First-principles data

According to r²SCAN+rVV10, TiIr2O6 in P21 (no spin) has a formation energy of -1.76 eV per atom.
According to r²SCAN, SnGe5Si in C2 has a formation energy of 0.03 eV per atom.
At the r²SCAN level, CrHfN in P4/nmm shows a formation energy of -1.21 eV per atom.
At the r²SCAN+rVV10 level, PtV₂Te₃ in R3̄c shows a formation energy of -0.41 eV per atom.
At the r²SCAN+rVV10 level, ArSe2 in P21 shows a formation energy of -0.02 eV per atom.
At the r²SCAN+rVV10 level, Li₄MnTe₃ in P3̄m1 shows a formation energy of -0.99 eV per atom.
According to r²SCAN, EuTiCr₃As₅ in P6̄m2 has a formation energy of -0.73 eV per atom.
At the r²SCAN level, La2FeTiSiN3 in P4/nmm (no spin) shows a formation energy of -1.31 eV per atom.
At the r²SCAN+U level, BaMnTaO₅ in C2/m shows a formation energy of -2.93 eV per atom.
According to r²SCAN, KSeO₂F in Pnma has a formation energy of -1.63 eV per atom.
At the r²SCAN+rVV10 level, Al₂RhSe₅ in P2₁/m shows a formation energy of -0.79 eV per atom.
According to r²SCAN, Mg₃NiTi₅N₉ in C2/m has a formation energy of -1.39 eV per atom.
At the HSE06 level, Mo₂O₅ in C2/c shows a formation energy of -1.87 eV per atom.
At the r²SCAN level, Pd₂HfO₆ in P3̄m1 shows a formation energy of -1.44 eV per atom.
As measured, NaAlO2 (Pna21) has a formation enthalpy of -1137.3 kJ/mol (298 K). According to r²SCAN+rVV10, NaAlO₂ in I4̄2d has a formation energy of -2.83 eV per atom.
According to r²SCAN+rVV10, Tm₅OsTe₄ in C2/m has a formation energy of -1.24 eV per atom.
According to r²SCAN, MnCoGa8 in Pm-3m has a formation energy of -0.10 eV per atom.
At the r²SCAN level, GaWN₃ in Pmn2₁ shows a formation energy of -0.25 eV per atom.
According to r²SCAN, LaRhAl₄Si₂ in I4mm has a formation energy of -0.58 eV per atom.
At the r²SCAN level, Hf5Fe2Cu in P4/mmm shows a formation energy of -0.08 eV per atom.
According to r²SCAN, Ta₂ON₂ in Pca2₁ has a formation energy of -1.79 eV per atom.
At the r²SCAN level, SrRu₂O₄ in P4₂/mmc shows a formation energy of -1.54 eV per atom.
At the r²SCAN+rVV10 level, AgGa₂As in Cmc2₁ shows a formation energy of -0.18 eV per atom.
According to r²SCAN+rVV10, CuNi4Se5 in Pmma has a formation energy of -0.29 eV per atom.